Computed values

Task: estimate the optB88-vdW on rev-vdW-DF2 geometries result for an ordered monolayer of the sulfonic acid C6H6O3S (R-SO3H → RSO3* + ½ H2, R = phenyl) on Al(111) (clean surface) (3.63 molecules per nm², 1 per cell) (remark: not checked against measurements; noisy by about 0.05 eV).
Answer: work function of the surface without the monolayer 4.23 eV

Task: estimate the rev-vdW-DF2 result for an ordered monolayer of the carboxylic acid C11H5F17O2 (R-COOH → RCOO* + ½ H2, R = 1H,1H,2H,2H-perfluorodecyl) on bare WC(0001), ending in W (2.28 molecules per nm², 1 per cell) (remark: not checked against measurements).
Answer: work function of the surface without the monolayer 5.13 eV

Task: estimate the optB88-vdW on rev-vdW-DF2 geometries result for an ordered monolayer of the carboxylic acid C19H38O2 (R-COOH → RCOO* + ½ H2, R = octadecyl) on bare (110) surface of RuAl (5.32 molecules per nm², 2 per cell) (remark: not checked against measurements; r2SCAN+rVV10's magnetism here may be an artefact; noisy by about 0.05 eV).
Answer: work function of the surface without the monolayer 4.92 eV

Q: What does BEEF-vdW on rev-vdW-DF2 geometries give for an ordered monolayer of the phosphonic acid C12H11O3P (R-PO(OH)2 → RPO3H* + ½ H2, R = biphenyl-4-yl) on bare Ir(111) (4.49 molecules per nm², 2 per cell) (remark: not checked against measurements)?
A: The work function of the surface without the monolayer is 5.72 eV.

Q: What does optB88-vdW on rev-vdW-DF2 geometries give for an ordered monolayer of the phosphonic acid C6H6F9O3P (R-PO(OH)2 → RPO3H* + ½ H2, R = 1H,1H,2H,2H-perfluorohexyl) on Pt(111) (clean surface) (3 molecules per nm², 1 per cell) (remark: not checked against measurements; noisy by about 0.05 eV)?
A: The work function of the surface without the monolayer is 6.00 eV.

Q: What does optB88-vdW on rev-vdW-DF2 geometries give for an ordered monolayer of the amine C12H27N (R-NH2 → RNH2*, R = dodecyl) on bare CoSi2(111), ending in a Si-Co-Si trilayer (5.47 molecules per nm², 2 per cell) (remark: not checked against measurements; noisy by about 0.05 eV)?
A: The work function of the surface without the monolayer is 5.31 eV.

Q: What does rev-vdW-DF2 give for an ordered monolayer of the amine C6H7N (R-NH2 → RNH2*, R = phenyl) on Ti(0001) (clean surface) (4.49 molecules per nm², 2 per cell) (remark: not checked against measurements; r2SCAN+rVV10's magnetism here may be an artefact)?
A: The work function of the surface without the monolayer is 4.59 eV.

Task: estimate the optB88-vdW on rev-vdW-DF2 geometries result for an ordered monolayer of the phosphonic acid C6H7O3P (R-PO(OH)2 → RPO3H* + ½ H2, R = phenyl) on Ag(111) (clean surface) (3.97 molecules per nm², 2 per cell) (remark: not checked against measurements; noisy by about 0.05 eV).
Answer: work function of the surface without the monolayer 4.81 eV

Task: estimate the optB88-vdW on rev-vdW-DF2 geometries result for an ordered monolayer of the alcohol C8H18O (R-OH → RO* + ½ H2, R = octyl) on Cu(100) (clean surface) (4.51 molecules per nm², 2 per cell) (remark: not checked against measurements; noisy by about 0.05 eV).
Answer: work function of the surface without the monolayer 4.83 eV

Task: estimate the optB88-vdW on rev-vdW-DF2 geometries result for an ordered monolayer of the amine C6H7N (R-NH2 → RNH2*, R = phenyl) on Rh(111) (clean surface) (3.22 molecules per nm², 1 per cell) (remark: not checked against measurements; noisy by about 0.05 eV).
Answer: work function of the surface without the monolayer 5.47 eV

Task: estimate the optB88-vdW on rev-vdW-DF2 geometries result for an ordered monolayer of the sulfonic acid C6H6O3S (R-SO3H → RSO3* + ½ H2, R = phenyl) on bare Ni(111) (3.85 molecules per nm², 2 per cell) (remark: not checked against measurements; noisy by about 0.05 eV).
Answer: work function of the surface without the monolayer 5.38 eV

Task: estimate the rev-vdW-DF2 result for an ordered monolayer of the amine C6H7N (R-NH2 → RNH2*, R = phenyl) on bare Au(111) (3.92 molecules per nm², 2 per cell) (remark: not checked against measurements; without the herringbone reconstruction).
Answer: work function of the surface without the monolayer 5.49 eV

Q: What does optB88-vdW on rev-vdW-DF2 geometries give for an ordered monolayer of the sulfonic acid C8H18O3S (R-SO3H → RSO3* + ½ H2, R = octyl) on bare (100) surface of TiN (3.74 molecules per nm², 1 per cell) (remark: not checked against measurements; noisy by about 0.05 eV)?
A: The work function of the surface without the monolayer is 3.20 eV.